{"formula": "Ti2V2Mn", "sg": "I4/mmm", "case": "(110) surface, 4.3 Å film", "xc": "DFT (r2SCAN)", "remark": "doubtful", "surface energy γ [J m⁻²]": 2.1}
{"formula": "silver gallium sulfide", "sg": "Pmn2_1", "case": "(010) surface plane, 15.8 Å film", "xc": "SevenNet-0 (machine-learned potential)", "surface energy γ [J m⁻²]": 0.2}
{"formula": "AgAuSn", "sg": "F-43m", "case": "(110) surface plane, 9.0 Å film", "xc": "SevenNet-l3i5 (machine-learned potential)", "surface energy γ [J m⁻²]": 0.5}
{"formula": "FePt2", "sg": "I41/amd", "case": "(101) surface, 7.6 Å film", "xc": "DFT (r2SCAN)", "surface energy γ [J m⁻²]": 2.3}
{"formula": "TiTaSn", "sg": "I4/mmm", "case": "(001) surface plane, 7.3 Å film", "xc": "PET-OMAD-S (machine-learned potential)", "surface energy γ [J m⁻²]": 0.8}
{"formula": "Hf5C4N", "sg": "C2/m", "case": "(100) surface plane, 4.7 Å film", "xc": "hybrid DFT (HSE06)", "remark": "doubtful: it includes the strain energy of another functional's geometry", "surface energy γ [J m⁻²]": 4.5}
{"formula": "Rb2KCoH6", "sg": "Fm-3m", "case": "(110) surface plane, 8.8 Å film", "xc": "r²SCAN+rVV10", "remark": "doubtful: it includes the strain energy of another functional's geometry", "surface energy γ [J m⁻²]": 0.5}
{"formula": "Ca2Pt2In", "sg": "C2/c", "case": "(010) surface plane, 8.5 Å film", "xc": "HISS", "remark": "doubtful: it includes the strain energy of another functional's geometry", "surface energy γ [J m⁻²]": 1.0}